Calculated properties

compound, system, method, remark, net Pt GPC at 100 °C [atoms/nm²], net Si GPC at 100 °C [atoms/nm²], net Pt GPC at 300 °C [atoms/nm²], net Si GPC at 300 °C [atoms/nm²], net Pt GPC at 400 °C [atoms/nm²], net Si GPC at 400 °C [atoms/nm²]
"ABC-type thermal ALD of PtSi (A = PtCl₂(CO)₂, B = SiHCl₃, C = H₂) on Si-terminated PtSi(011) (cell axes b < a < c)", "doses: 10 Pa for 2 s then 100 Pa for 10 s then 100 Pa for 10 s, with 5 s purges", a mean-field microkinetic model on RPBE//rev-vdW-DF2 (worse than guessing on published processes), "this model missed its lab check; growth from the precursor alone may be false; the model has no sink for the precursor's carbon, so any that stays limits growth; some by-products' volatility is assumed; saturation is unsure, as dense layers rebuild the surface; no growth of PtSi; that may be false, as this functional puts deposition too far uphill; not yet steady", 0.00, -0.0091, 0.023, 0.012, 0.13, 0.00